First-principles data

PET-OMat-S (machine-learned potential) predicts that AlBP2 in P-4m2, #115 (remark: doubtful: the cell and its end members may not have kept one structure) has a mixing enthalpy with respect to F-43m BP and F-43m AlP of 258.0 meV per atom.